Calculated properties

* Sn4Pt (space group #15), neutral V_Pt defect, 30-atom cell: r²SCAN near-Fermi-level density of states (DOS, window half-width ≈ 0.4 eV) 0.372 states/eV per atom
* vanadium(IV) oxide(R), (100) face, 6.9 Å film: PBEsol (remark: doubtful) γ_surf 0.76 J m-2